Simulation summary

DFT (LDA) run on Ag3In2Ge (P6/mmm, hexagonal) finished: density of states within about 0.2 eV of the Fermi level = 0.429 states/eV per atom
r2SCAN+D3(BJ)-ATM run on ordered Ti2BiSb2.5As0.5 (Amm2, orthorhombic), (010)-plane biaxial strain: +1.2% finished: density of states within about 0.4 eV of the Fermi level = 0.391 states/eV per atom, energy relative to the unstrained cell = 3.525 meV/atom, mean in-plane stress, positive in tension = 2.215 GPa
GW (G0W0@r2SCAN) run on RhSbSe (P213, cubic) finished: calculated band gap = 1.37 eV
PET-MAD-S 1.6+D3(BJ) (machine-learned potential) run on SbSeCl (C2/m, monoclinic) (remark: without LO-TO splitting) finished: top optical phonon = 224 cm⁻¹